Simulation summary

TPSS run on MgCd2ZnS4 [Cm] finished: hole mass (harmonic mean over directions) = 0.450 m_e
r²SCAN+D3(BJ) run on BiSbSe3 [C2/m] (remark: doubtful: the gap is so narrow that the bands may be inverted) finished: hole mass (harmonic mean over directions) = 0.286 m_e
PBEsol+D3 run on RbSn2As3O12 [R-3], on the lattice of RbSn2P3O12 finished: hole mass (harmonic mean over directions) = 2.677 m_e
LDA run on orthorhombic ordered Sc₀.₅Al₀.₅N [Pna2₁], (100) biaxial strain, ε = -1.5% finished: hole mass (harmonic mean over directions) = 0.707 m_e
TPSS run on monoclinic In₃TeSeS [Cm], at a pressure of 4.5 GPa finished: hole mass (harmonic mean over directions) = 0.276 m_e
GLLB-SC run on w-BN, (112̄0) biaxial strain, ε = +1.6% finished: hole mass (harmonic mean over directions) = 0.623 m_e
PBE run on monoclinic ordered Ge₁.₅Si₁.₅N₄ [Pm], under uniaxial strain of -2% in the [001] direction finished: hole mass (harmonic mean over directions) = 1.189 m_e
LDA run on orthorhombic ordered PbZr₀.₅Ti₀.₅O₃ [Pmm2], (010) biaxial strain, ε = -1.2% (remark: doubtful) finished: hole mass (harmonic mean over directions) = 0.469 m_e
PBE run on monoclinic Sc₄N₃F₃ [C2], +2% axial strain along [100] at fixed cross-section finished: hole mass (harmonic mean over directions) = 2.419 m_e
r2SCAN run on trigonal ordered Cd₀.₂₅Hg₀.₂₅Zn₀.₅S [P3m1], (0001) biaxial strain, ε = +1% finished: hole mass (harmonic mean over directions) = 0.516 m_e, energy relative to the unstrained cell = 1.364 meV/atom, mean in-plane stress, positive in tension = 1.075 GPa
LDA run on orthorhombic ZnSiN₂, at a pressure of 10 GPa (remark: doubtful) finished: hole mass (harmonic mean over directions) = 1.105 m_e
GFN1-xTB (tight binding) run on monoclinic Si₂GeN₄ [P2₁/m], under uniaxial strain of +1% in the [100] direction finished: hole mass (harmonic mean over directions) = 2.061 m_e, energy relative to the unstrained cell = 0.658 meV/atom, uniaxial stress, positive in tension = 1.788 GPa
r2SCAN run on tetragonal KScAg₄O₄ [I4̄m2], at a pressure of 5 GPa (remark: doubtful) finished: hole mass (harmonic mean over directions) = 1.694 m_e
r2SCAN run on tetragonal ordered Ga₀.₆Al₀.₄N [I4̄m2] finished: hole mass (harmonic mean over directions) = 0.538 m_e
PBEsol run on rhombohedral MgScGaO₄ [R3m] finished: hole mass (harmonic mean over directions) = 1.450 m_e
PBE run on tetragonal GeHf₅N₈ [I4̄] (remark: doubtful) finished: hole mass (harmonic mean over directions) = 1.670 m_e
PBEsol run on hexagonal Na₂ThF₆ [P6̄2m] finished: hole mass (harmonic mean over directions) = 2.502 m_e, shear modulus (Hill average) = 22.75 GPa, Young's modulus (Hill average) = 59.94 GPa, elastic constant C11 = 72.22 GPa, elastic constant C12 = 42.24 GPa
LDA run on YScInN3 [P3m1], -3% uniaxial strain along [0001] finished: hole mass (harmonic mean over directions) = 0.586 m_e
LAK run on layered perovskite Li₂SrTa₂O₇ [I4/mmm], constrained to the Li₂CaTa₂O₇ lattice finished: hole mass (harmonic mean over directions) = 1.538 m_e
PBE run on orthorhombic CuH₂AsO₄ [Pna2₁], under uniaxial strain of -1% in the [010] direction (remark: doubtful: the gap is so narrow that the bands may be inverted) finished: hole mass (harmonic mean over directions) = 4.278 m_e
PBEsol+D3(BJ) run on β-MgCl₂ [P3̄m1], (0001) biaxial strain, ε∥ = +1.5%, ε⊥ = 0 finished: hole mass (harmonic mean over directions) = 0.979 m_e, energy relative to the unstrained cell = 2.933 meV/atom, mean in-plane stress, positive in tension = 1.391 GPa
PBEsol run on Zn2TiSnO6 [R3], +1% uniaxial strain along [0001] (remark: doubtful) finished: hole mass (harmonic mean over directions) = 2.631 m_e
PBE+D3(BJ) run on monoclinic W₂MoS₅Se [Cm], +2% axial strain along [010] at fixed cross-section finished: hole mass (harmonic mean over directions) = 0.654 m_e, energy relative to the unstrained cell = 4.786 meV/atom, uniaxial stress, positive in tension = 4.384 GPa
PBEsol run on monoclinic InGaO3 [C2/m], +3% biaxial strain in the (001) plane, other dimensions held (remark: doubtful) finished: hole mass (harmonic mean over directions) = 3.422 m_e, energy relative to the unstrained cell = 21.16 meV/atom
PBEsol run on GaAl3P2As2 [R3m] finished: hole mass (harmonic mean over directions) = 0.215 m_e
PBE run on B6AlSb7 [R3] finished: hole mass (harmonic mean over directions) = 0.196 m_e
GFN1-xTB (tight binding) run on trigonal GeC₅ [P3m1] finished: hole mass (harmonic mean over directions) = 0.789 m_e
PBEsol run on monoclinic Na₆LiAgS₄ [C2/m] (remark: doubtful) finished: hole mass (harmonic mean over directions) = 1.691 m_e
PBE+D3(BJ) run on orthorhombic AlB₇N₈ [Pmm2] (remark: doubtful) finished: hole mass (harmonic mean over directions) = 1.245 m_e
PBEsol run on rhombohedral Pb₃HgSe₄ [R3̄m] (remark: doubtful: the gap is so narrow that the bands may be inverted) finished: hole mass (harmonic mean over directions) = 0.374 m_e
PBEsol run on monoclinic CSi₂N₄ [P2₁/m] finished: hole mass (harmonic mean over directions) = 1.018 m_e
PBE run on monoclinic ordered Ga₀.₅Al₁.₅O₃ [Cm], (100) biaxial strain, ε = +2% (remark: doubtful) finished: hole mass (harmonic mean over directions) = 3.944 m_e